Calculated properties

With r2SCAN+rVV10, we obtain for TiO₂ (100) [P4₂/mnm]/hexagonal WC (101̄0) (remark: this method missed its lab check) an out-of-plane ε_∞ of the film of 6.54.

Calculations on a Sc₀.₈B₀.₂O₁.₅ gate dielectric on GaN with dielectric-dependent PBE0 (remark: a learned potential made the glass) yield a theoretical gate dielectric bandgap of 6.431 eV.

Calculations on the cubic NbN (100)/rhombohedral BaTiO₃ (112̄0) contact with r2SCAN+rVV10 with HSE06 band edges (remark: this method failed a lab check: a barrier's change between two metals on one substrate) yield an n-type barrier height of 0.21 eV and a p-type barrier height of 3.46 eV.

With r2SCAN+rVV10, we obtain for tetragonal Sn (110)/orthorhombic Cu₂MgSiSe₄ (010) (remark: this method failed a lab check: work of separation) an interface separation energy of 0.47 J/m2.

Calculations on In0.75Al0.25As0.4375P0.5625/In0.4375Ga0.5625As on InP(001) with HSE06 with spin–orbit coupling yield a conduction band offset (In₀.₄₃₇₅Ga₀.₅₆₂₅As relative to In₀.₇₅Al₀.₂₅As₀.₄₃₇₅P₀.₅₆₂₅) of -0.422 eV, a valence band offset (In₀.₇₅Al₀.₂₅As₀.₄₃₇₅P₀.₅₆₂₅ relative to In₀.₄₃₇₅Ga₀.₅₆₂₅As) of -0.366 eV, a theoretical band gap of In₀.₇₅Al₀.₂₅As₀.₄₃₇₅P₀.₅₆₂₅ of 1.415 eV and a theoretical band gap of In₀.₄₃₇₅Ga₀.₅₆₂₅As of 0.627 eV.

With r2SCAN with HSE06 band edges, we obtain for WB₂/AlN (101̄0) (remark: this method failed its lab check) an n-type barrier height of 2.45 eV and a p-type barrier height of 3.16 eV.

Calculations on Ca₅Au₃/Si (001) with r2SCAN with HSE06 band edges (remark: this method failed its lab check) yield an n-type barrier height of 0.08 eV and a p-type barrier height of 1.04 eV.

Calculations on PtCoO₂/AlN (0001) with DFT-r2SCAN yield an interfacial energy of -3.57 J/m2.

Calculations on ZrAl₃/Ga₂AsSb (110) with DFT-r2SCAN yield an interfacial energy of 0.82 J/m2.

Calculations on crystalline Nb₃AlN₄ on a HfO₂ substrate, interfacial oxygen 2 nm⁻² with DFT-r2SCAN (remark: a learned potential made the glass; this method failed its lab check) yield an EWF of 4.134 eV.

With a dielectric-dependent hybrid with spin–orbit coupling, we obtain for the β-Al₁.₂₅In₀.₅Ga₀.₂₅O₃/β-(Al₀.₁₂₅Ga₀.₈₇₅)₂O₃ interface, coherently strained to (001)-oriented β-Al₁.₂₅In₀.₅Ga₀.₂₅O₃ (remark: this method failed a lab check: barrier for holes) a valence band offset (β-Al1.25In0.5Ga0.25O3 relative to β-(Al0.125Ga0.875)2O3) of -0.177 eV.

With r2SCAN+rVV10, we obtain for orthorhombic ScAlN₂ (110)/cubic Pt (110) (remark: this method missed its lab check) a static relative permittivity of the film normal to the interface of 10.3.

With r2SCAN+rVV10 with HSE06 band edges, we obtain for the tetragonal Zr₂Ni (211)/cubic Mg₂Sn (110) contact (remark: this method failed a lab check: a barrier's change between two metals on one substrate) an n-type barrier height of 0.15 eV and a p-type barrier height of -0.11 eV.

With DFT-r2SCAN, we obtain for Hf₂Si/CdSe (0001) an interfacial energy of 0.08 J/m2.

Calculations on TiCu/Ge (110) with r2SCAN with HSE06 band edges (remark: this method failed its lab check) yield an n-type barrier height of 0.55 eV and a p-type barrier height of 0.10 eV.

With r2SCAN with HSE06 band edges, we obtain for Ta₃Mn on a SiO₂ substrate (remark: a learned potential made the glass; doubtful) a p-type barrier height of 5.28 eV.

With r2SCAN+rVV10, we obtain for hexagonal Hf (101̄0)/tetragonal PtS (110) (remark: this method failed a lab check: work of separation) an interface separation energy of 4.30 J/m2.

With HSE06 with spin–orbit coupling, we obtain for In0.1875Al0.8125As/In0.5625Ga0.4375As on InP(001) a conduction band offset (In₀.₅₆₂₅Ga₀.₄₃₇₅As relative to In₀.₁₈₇₅Al₀.₈₁₂₅As) of -0.782 eV, a valence band offset (In₀.₁₈₇₅Al₀.₈₁₂₅As relative to In₀.₅₆₂₅Ga₀.₄₃₇₅As) of -0.370 eV, a theoretical band gap of In₀.₁₈₇₅Al₀.₈₁₂₅As of 1.753 eV and a theoretical band gap of In₀.₅₆₂₅Ga₀.₄₃₇₅As of 0.601 eV.

With r2SCAN+rVV10, we obtain for F-43m CuBr(110) on I-42d ZnSnP2(110) an interface separation work (W_sep) of 1.09 J/m2, a smallest atom-to-atom distance between the two slabs of 2.17 Å and an interface dipole potential step of 0.06 eV.

With DFT-HSE06, we obtain for I-42d AgGaTe2(101) on I-42d CdSnAs2(101), fit 2 (remark: this method missed its lab check) a valence band offset (AgGaTe₂ relative to CdSnAs₂) of -0.34 eV and a conduction band offset (AgGaTe₂ relative to CdSnAs₂) of 0.54 eV.

With r2SCAN+rVV10 with HSE06 band edges, we obtain for P-4m2 InGaAs2(112) [zincblende (110)] on I4mm BaSrTi2O6(100) [perovskite (110)] a valence band offset (InGaAs₂ relative to BaSrTi₂O₆) of 3.12 eV and a conduction band offset (InGaAs₂ relative to BaSrTi₂O₆) of 0.37 eV.

Calculations on the tetragonal Ta₅Ge₃ (110)/cubic AlSb (110) contact with r2SCAN+rVV10 with HSE06 band edges (remark: this method failed a lab check: a barrier's change between two metals on one substrate) yield an n-type barrier height of 0.92 eV and a p-type barrier height of 0.63 eV.

With r2SCAN+rVV10, we obtain for cubic V (110)/monoclinic Ba₂TiO₄ (101̄) a shortest nearest-neighbour distance across the interface of 1.94 Å and an interface dipole barrier of 3.51 eV.

With r2SCAN+rVV10, we obtain for tetragonal Zr₃GeO₈ (001)/cubic Ni (100) (remark: an idealized interface; this method failed its lab check) an inverse interface capacitance with both electronic and lattice screening of 0.6 m²/F and an EOT increase with ions allowed to relax of 0.2 Å.

With r2SCAN+rVV10, we obtain for cubic Ti₃AlC (100)/hexagonal Tb (101̄0) an interface separation energy of 2.54 J/m2, a shortest nearest-neighbour distance across the interface of 2.45 Å and a contact potential V_c of 1.02 eV.

Calculations on ScSi/AlAs (110) with DFT-r2SCAN yield an interfacial energy of -0.03 J/m2.

With r2SCAN+rVV10, we obtain for hexagonal Ru₇B₃ (0001)/hexagonal YGa₂ (0001) an interface separation energy of 3.95 J/m2, a shortest nearest-neighbour distance across the interface of 2.60 Å and a contact potential V_c of 0.97 eV.

With DFT-r2SCAN, we obtain for crystalline NbTaC₂ on a HfO₂ substrate, interfacial oxygen 2 nm⁻² (remark: a learned potential made the glass; this method failed its lab check) an EWF of 4.791 eV.

With r2SCAN+rVV10 with HSE06 band edges, we obtain for Pa-3 ZnSe2(100) on P42/mnm NiF2(110) a valence band offset (ZnSe₂ relative to NiF₂) of 2.83 eV and a conduction band offset (ZnSe₂ relative to NiF₂) of -1.51 eV.

With r2SCAN with hybrid band edges, we obtain for a Si₀.₈In₀.₂O₁.₁₆N₀.₅ gate dielectric on GaN (remark: a learned potential made the glass; this method failed a lab check: barrier for electrons) a ΔE_c (Si₀.₈In₀.₂O₁.₁₆N₀.₅ relative to GaN) of 1.518 eV.

With r2SCAN+rVV10, we obtain for Fm-3m MgO(100) on I4/mmm Sr4As2O(001) an interface separation energy of 0.58 J/m2, a shortest nearest-neighbour distance across the interface of 2.62 Å and an interface dipole barrier of -0.39 eV.

Calculations on crystalline Hf3WC4 on amorphous Al2O3 with 2 O/nm² between them with DFT-r2SCAN (remark: a learned potential made the glass; this method failed its lab check) yield an EWF of 4.859 eV.